formula & symmetry & functional & result \\
\hline
Mg$_{3}$Zr$_{12}$Ti & P4/mmm & r2SCAN meta-GGA & elastic tensor component C$_{11}$ 121 GPa; elastic tensor component C$_{12}$ 68.8 GPa; elastic tensor component C$_{13}$ 63.0 GPa; elastic tensor component C$_{33}$ 122 GPa; elastic tensor component C$_{44}$ 50.3 GPa; elastic tensor component C$_{66}$ 57.6 GPa \\
SrMgNiZn$_{2}$ & Imm2 & r2SCAN meta-GGA & elastic tensor component C$_{11}$ 65.8 GPa; elastic tensor component C$_{12}$ 35.8 GPa; elastic tensor component C$_{13}$ 43.6 GPa; elastic tensor component C$_{22}$ 77.0 GPa; elastic tensor component C$_{23}$ 44.8 GPa; elastic tensor component C$_{33}$ 74.7 GPa \\
Er$_{3}$Ru$_{2}$Ge$_{3}$ & Cmcm & r2SCAN meta-GGA & elastic tensor component C$_{11}$ 205 GPa; elastic tensor component C$_{12}$ 91.9 GPa; elastic tensor component C$_{13}$ 66.3 GPa; elastic tensor component C$_{22}$ 175 GPa; elastic tensor component C$_{23}$ 65.0 GPa; elastic tensor component C$_{33}$ 215 GPa \\
C$_{2}$H$_{14}$F$_{2}$Fe$_{2}$N$_{2}$O$_{10}$S$_{2}$ & P$\bar{1}$ & r²SCAN+U+rVV10 & elastic tensor component C$_{24}$ -2.9 GPa; elastic tensor component C$_{25}$ 3.6 GPa; elastic tensor component C$_{26}$ 1.3 GPa; elastic tensor component C$_{34}$ -2.1 GPa; elastic tensor component C$_{35}$ 0.3 GPa; elastic tensor component C$_{36}$ -4.2 GPa \\
CaN2 & I4/mmm & r2SCAN meta-GGA & elastic tensor component C$_{11}$ 139 GPa; elastic tensor component C$_{12}$ 50.7 GPa; elastic tensor component C$_{13}$ 25.9 GPa; elastic tensor component C$_{33}$ 339 GPa; elastic tensor component C$_{44}$ 7.7 GPa; elastic tensor component C$_{66}$ 63.6 GPa \\
Sr3Fe2PdO9 & P-3m1 & r²SCAN+U & elastic tensor component C$_{11}$ 278 GPa; elastic tensor component C$_{12}$ 102 GPa; elastic tensor component C$_{13}$ 95.9 GPa; elastic tensor component C$_{33}$ 278 GPa; elastic tensor component C$_{44}$ 82.2 GPa; elastic tensor component C$_{14}$ 6.2 GPa \\
SrP$_{7}$ & P2$_{1}$/c & r2SCAN meta-GGA & elastic tensor component C$_{46}$ 13.2 GPa \\
Ca$_{3}$WO$_{6}$ & C2/m & r2SCAN meta-GGA & elastic tensor component C$_{11}$ 235 GPa; elastic tensor component C$_{12}$ 52.8 GPa; elastic tensor component C$_{13}$ 89.6 GPa; elastic tensor component C$_{22}$ 219 GPa; elastic tensor component C$_{23}$ 107 GPa; elastic tensor component C$_{33}$ 234 GPa \\